{"formula": "gaseous Mn(CO)2(CNMe)", "case": "name: dicarbonyl(methyl isocyanide)manganese", "xc": "ωB97M-V//ωB97X-D3(BJ)", "remark": "not checked against measurements", "adiabatic ionization energy [eV]": 5.33}
{"formula": "gaseous [ZnBr2]2", "case": "name: zinc dibromide dimer", "xc": "PBE0-D3(BJ)//ωB97X-D3(BJ)", "remark": "not checked against measurements; this method's vertical and adiabatic electronic energies are in an impossible order, so at least one is poor", "adiabatic ionization energy [eV]": 10.02}
{"formula": "gaseous NMe2", "case": "name: dimethylaminyl radical", "xc": "ωB97M-V//ωB97X-D3(BJ)", "remark": "not checked against measurements", "adiabatic ionization energy (the cation is rearranged) [eV]": 5.76}